Simulation summary

According to transition-state theory on ωB97M-V//PBE0-D3(BJ), the gas-phase reaction SiHMe(OEt)2 + H2O → SiH(OH)(OEt)2 + CH4 (remark: not checked against measurements; the barrier from the reactants' complex may be much higher) has a log10 of the rate per molecule in s⁻¹ at a co-reactant partial pressure of 100 Pa and 200 °C of -17.2, a log10 of the rate per molecule in s⁻¹ at a co-reactant partial pressure of 100 Pa and 300 °C of -13.9 and a log10 of the rate per molecule in s⁻¹ at a co-reactant partial pressure of 100 Pa and 400 °C of -11.7.
At the transition-state theory on PBE0-D3(BJ) level, the gas-phase reaction Sn(NEtMe)4 + NH3 → Sn(NH2)(NEtMe)3 + HNEtMe (remark: not checked against measurements; the barrier from the reactants' complex may be much higher) shows a log10 of the rate per molecule in s⁻¹ at a co-reactant partial pressure of 100 Pa and 200 °C of -1.8, a log10 of the rate per molecule in s⁻¹ at a co-reactant partial pressure of 100 Pa and 300 °C of -1.2 and a log10 of the rate per molecule in s⁻¹ at a co-reactant partial pressure of 100 Pa and 400 °C of -0.7.
According to transition-state theory on CCSD(T)//PBE0-D3(BJ), the gas-phase reaction Hf(MeCp)2Me(OMe) + H2O → Hf(MeCp)Me(OH)(OMe) + MeCpH (remark: not checked against measurements; the barrier from the reactants' complex may be much higher) has a log10 of the rate per molecule in s⁻¹ at a co-reactant partial pressure of 100 Pa and 200 °C of -7.2, a log10 of the rate per molecule in s⁻¹ at a co-reactant partial pressure of 100 Pa and 300 °C of -5.5 and a log10 of the rate per molecule in s⁻¹ at a co-reactant partial pressure of 100 Pa and 400 °C of -4.4.
According to transition-state theory on ωB97M-V//PBE0-D3(BJ), the gas-phase reaction Ir(C5Me5)(CO)2 + NH3 → Ir(NH2)(CO)2 + C5Me5H (remark: not checked against measurements; the saddle lies below the separated products; the barrier from the reactants' complex may be much higher) has a log10 of the rate per molecule in s⁻¹ at a co-reactant partial pressure of 100 Pa and 200 °C of -14.9, a log10 of the rate per molecule in s⁻¹ at a co-reactant partial pressure of 100 Pa and 300 °C of -12.0 and a log10 of the rate per molecule in s⁻¹ at a co-reactant partial pressure of 100 Pa and 400 °C of -9.9.
At the transition-state theory on PBE0-D3(BJ) level, the gas-phase reaction Si(OMe)4 + H2O → Si(OH)(OMe)3 + MeOH (remark: not checked against measurements; the barrier from the reactants' complex may be much higher) shows a log10 of the rate per molecule in s⁻¹ at a co-reactant partial pressure of 100 Pa and 200 °C of -7.8, a log10 of the rate per molecule in s⁻¹ at a co-reactant partial pressure of 100 Pa and 300 °C of -6.1 and a log10 of the rate per molecule in s⁻¹ at a co-reactant partial pressure of 100 Pa and 400 °C of -4.8.
At the transition-state theory on r2SCAN-D4//PBE0-D3(BJ) level, the gas-phase reaction BiF3 + H2O → BiF2(OH) + HF (remark: not checked against measurements; the saddle lies below the separated products; the barrier from the reactants' complex may be much higher) shows a log10 of the rate per molecule in s⁻¹ at a co-reactant partial pressure of 100 Pa and 200 °C of 3.0, a log10 of the rate per molecule in s⁻¹ at a co-reactant partial pressure of 100 Pa and 300 °C of 2.9 and a log10 of the rate per molecule in s⁻¹ at a co-reactant partial pressure of 100 Pa and 400 °C of 2.9.
According to transition-state theory on r2SCAN-D4//PBE0-D3(BJ), the gas-phase reaction Ta(NMe2)5 + H2 → TaH(NMe2)4 + HNMe2 (remark: not checked against measurements) has a log10 of the rate per molecule in s⁻¹ at a co-reactant partial pressure of 100 Pa and 200 °C of -5.4, a log10 of the rate per molecule in s⁻¹ at a co-reactant partial pressure of 100 Pa and 300 °C of -3.8 and a log10 of the rate per molecule in s⁻¹ at a co-reactant partial pressure of 100 Pa and 400 °C of -2.7.
At the transition-state theory on ωB97M-V//PBE0-D3(BJ) level, the gas-phase reaction Co(iPr-amd)2 + H2 → CoH(iPr-amd) + HiPr-amd (iPr-amd: N,N'-diisopropylacetamidinato) (remark: not checked against measurements; the saddle lies below the separated products; oxidative addition wasn't searched) shows a log10 of the rate per molecule in s⁻¹ at a co-reactant partial pressure of 100 Pa and 200 °C of -5.1, a log10 of the rate per molecule in s⁻¹ at a co-reactant partial pressure of 100 Pa and 300 °C of -3.6 and a log10 of the rate per molecule in s⁻¹ at a co-reactant partial pressure of 100 Pa and 400 °C of -2.6.
At the transition-state theory on ωB97M-V//PBE0-D3(BJ) level, the gas-phase reaction RhCp(cod) + NH3 → Rh(NH2)(cod) + CpH (cod: 1,5-cyclooctadiene) (remark: not checked against measurements; the saddle lies below the separated products; the barrier from the reactants' complex may be much higher) shows a log10 of the rate per molecule in s⁻¹ at a co-reactant partial pressure of 100 Pa and 200 °C of -15.5, a log10 of the rate per molecule in s⁻¹ at a co-reactant partial pressure of 100 Pa and 300 °C of -12.4 and a log10 of the rate per molecule in s⁻¹ at a co-reactant partial pressure of 100 Pa and 400 °C of -10.2.
At the transition-state theory on r2SCAN-D4//PBE0-D3(BJ) level, the gas-phase reaction CoCp2 + H2O → CoCp(OH) + CpH (remark: not checked against measurements; the saddle lies below the separated products; a ground state's spin is unsure; the products need a change of spin; the barrier from the reactants' complex may be much higher) shows a log10 of the rate per molecule in s⁻¹ at a co-reactant partial pressure of 100 Pa and 200 °C of -8.0, a log10 of the rate per molecule in s⁻¹ at a co-reactant partial pressure of 100 Pa and 300 °C of -6.1 and a log10 of the rate per molecule in s⁻¹ at a co-reactant partial pressure of 100 Pa and 400 °C of -4.7.
According to transition-state theory on ωB97M(2)//PBE0-D3(BJ), the gas-phase reaction Cr(hfac)3 + H2O → Cr(OH)(hfac)2 + Hhfac (hfac: hexafluoroacetylacetonato) (remark: not checked against measurements; the saddle lies below the separated products; the barrier from the reactants' complex may be much higher) has a log10 of the rate per molecule in s⁻¹ at a co-reactant partial pressure of 100 Pa and 200 °C of -8.1, a log10 of the rate per molecule in s⁻¹ at a co-reactant partial pressure of 100 Pa and 300 °C of -6.2 and a log10 of the rate per molecule in s⁻¹ at a co-reactant partial pressure of 100 Pa and 400 °C of -4.9.
According to transition-state theory on PBE0-D3(BJ), the gas-phase reaction P(NMe2)3 + NH3 → P(NH2)(NMe2)2 + HNMe2 (remark: not checked against measurements; the barrier from the reactants' complex may be much higher) has a log10 of the rate per molecule in s⁻¹ at a co-reactant partial pressure of 100 Pa and 200 °C of -18.3, a log10 of the rate per molecule in s⁻¹ at a co-reactant partial pressure of 100 Pa and 300 °C of -14.7 and a log10 of the rate per molecule in s⁻¹ at a co-reactant partial pressure of 100 Pa and 400 °C of -12.2.
According to transition-state theory on CCSD(T)//PBE0-D3(BJ), the gas-phase reaction Se(OEt)2 + H2O → Se(OH)(OEt) + EtOH (remark: not checked against measurements; the barrier from the reactants' complex may be much higher) has a log10 of the rate per molecule in s⁻¹ at a co-reactant partial pressure of 100 Pa and 200 °C of -12.1, a log10 of the rate per molecule in s⁻¹ at a co-reactant partial pressure of 100 Pa and 300 °C of -9.6 and a log10 of the rate per molecule in s⁻¹ at a co-reactant partial pressure of 100 Pa and 400 °C of -7.9.
According to transition-state theory on ωB97M(2)//PBE0-D3(BJ), the gas-phase reaction AlEt3 + H2S → AlEt2(SH) + C2H6 (remark: not checked against measurements; the barrier from the reactants' complex may be much higher) has a log10 of the rate per molecule in s⁻¹ at a co-reactant partial pressure of 100 Pa and 200 °C of 0.0, a log10 of the rate per molecule in s⁻¹ at a co-reactant partial pressure of 100 Pa and 300 °C of 0.4 and a log10 of the rate per molecule in s⁻¹ at a co-reactant partial pressure of 100 Pa and 400 °C of 0.7.
According to transition-state theory on CCSD(T)//PBE0-D3(BJ), the gas-phase reaction Rh(MeCp)(cod) + H2 → RhH(cod) + MeCpH (cod: 1,5-cyclooctadiene) (remark: not checked against measurements; the saddle lies below the separated products; oxidative addition wasn't searched) has a log10 of the rate per molecule in s⁻¹ at a co-reactant partial pressure of 100 Pa and 200 °C of -14.6, a log10 of the rate per molecule in s⁻¹ at a co-reactant partial pressure of 100 Pa and 300 °C of -11.4 and a log10 of the rate per molecule in s⁻¹ at a co-reactant partial pressure of 100 Pa and 400 °C of -9.1.
According to transition-state theory on ωB97M(2)//PBE0-D3(BJ), the gas-phase reaction WO2Cl2 + HF → WO2FCl + HCl (remark: not checked against measurements; the barrier from the reactants' complex may be much higher) has a log10 of the rate per molecule in s⁻¹ at a co-reactant partial pressure of 100 Pa and 200 °C of -2.0, a log10 of the rate per molecule in s⁻¹ at a co-reactant partial pressure of 100 Pa and 300 °C of -1.2 and a log10 of the rate per molecule in s⁻¹ at a co-reactant partial pressure of 100 Pa and 400 °C of -0.6.